First-principles data

Formula	Symmetry	Functional	Volume [Å³/atom]
AlB3N4	P-43m	r2SCAN	7